monoclinic Na$_2$YLaO$_4$ [#10] was studied in optB88-vdW (remark: doubtful: it includes the strain energy of another functional's geometry), where its E$_{form}$ equals -3.02 eV/atom.

Within rVV10, C3H5Sb3O8 [Cmc21] (remark: without LO-TO splitting) is found to have a highest optical phonon frequency at Γ of 3052 cm^-1.

tetragonal Co$_4$Ga [#87] ((001) biaxial strain, ε = -3.6%) was studied in TM, where its electronic density of states near the Fermi level (within about 0.2 eV) equals 1.167 states/eV per atom, its spin polarization P close to the Fermi level equals -67.30 % and its maximum atom-resolved spin moment equals 1.442 μ_B.

When unstrained TiSi (Pnma) is measured, the band gap is 0 eV (metallic, no gap). B27 TiSi (sheared by +2.4% between the [001] and [100] axes) was studied in DFT-r2SCAN, where its computed bandgap equals 0.00 eV.

Within r²SCAN+rVV10, trigonal Hf$_2$Sn$_3$S$_6$Se$_4$ [#156] (at 2 GPa) is found to have a hole effective mass m$_h$* harmonically averaged over directions of 0.338 m_e.

CdHg3S4 [P-43m] (+1.5% biaxial strain in the (110) plane) was studied in Stillinger-Weber (force field), where its strain-induced change in total energy equals 3.960 meV/atom and its average of the two in-plane principal stresses (tension taken as positive) equals 1.670 GPa.

Within DFT-HSE06, La2NiPdZn [Imm2] is found to have an E$_{form}$ of -0.58 eV/atom.

Within DFT-r2SCAN, LiScTe2 [Pmma] is found to have a mean atomic volume of 26.2 A^3/atom.

Within EAM (force field), orthorhombic MoPd [#51] ((100) biaxial strain, ε = +4.5%) is found to have a mean atomic volume of 17.2 A^3/atom.

Within DFT-r2SCAN, y-Y$_2$Si$_2$O$_7$ (sheared by +4.5% between the [001] and [010] axes) is found to have a strain-induced change in total energy of 6.702 meV/atom and a shearing stress of 3.697 GPa.

Within TPSS, trigonal Mo$_3$CrAl$_2$C$_2$ [#156] (sheared by +2.25% between the [1-100] and [11-20] axes) is found to have an electronic density of states near the Fermi level (within about 0.2 eV) of 0.650 states/eV per atom.

orthorhombic WTiSi$_2$ [#31] ((010) plane strained biaxially by -3.6%, remaining dimensions unchanged) was studied in DFT-PBEsol, where its computed bandgap equals 0.00 eV.